Computed values

Formula  Symmetry  System  Functional  Remark  Result
InGa4NAs4  Cm  neutral As-on-Ga antisite (site 4 of 4), 30-atom cell  AM05  doubtful: the k-mesh, or the interpolation on it, may be too coarse  net μ<sub>spin</sub> per cell 0.223 Bohr magnetons; largest on-site spin moment 0.020 Bohr magnetons
TiIr<sub>2</sub>  Cmmm, #65  (1 0 0) surface, 7.7 Å thick film  LDA  doubtful: it includes the strain energy of another functional's geometry  E<sub>surf</sub> 3.44 J m⁻²
Ti<sub>5</sub>As<sub>2</sub>S  Pbam, #55  Se replacing S (Se<sub>S</sub>), 1 of 4 replaced  BEEF-vdW  -  D(E) averaged from about 0.4 eV below to about 0.4 eV above E<sub>F</sub> 0.799 states/eV per atom
NbSn2S3Se3  P3m1  Te substituting for Se (site 1 of 3), 1 in 12  optB88-vdW  -  D(E) averaged from about 0.4 eV below to about 0.4 eV above E<sub>F</sub> 0.262 states/eV per atom
Mo<sub>2</sub>NiAl<sub>9</sub>  P1, #1  neutral interstitial N atom (N<sub>i</sub>), 36-atom supercell, referenced to the pure elements  HSE06  doubtful: it includes the strain energy of another functional's geometry  ΔE<sub>f</sub> -0.23 eV
TaSn<sub>2</sub>PtSe<sub>8</sub>  P3m1, #156  Ga replacing Sn (Ga<sub>Sn</sub>) (site 2 of 2), 25% Ga-doped  r²SCAN+rVV10  -  lattice parameter a 3.687 Å; cell length c 24.07 Å; average nearest-neighbor distance at the 6-coordinate dopant site 2.594 Å; atomic volume change ΔΩ/Ω<sub>0</sub> -2.231 %
ordered LaHf<sub>0.5</sub>Zr<sub>0.5</sub>Pt  Ibam, #72  (0 0 1) surface, 9.3 Å thick film  HSE06  -  calculated E<sub>g</sub> 0.00 eV
TiCr2Te6  C2/m  -  rVV10  -  average distance d<sub>avg</sub> from Te to the 3 nearest atoms 2.750 Å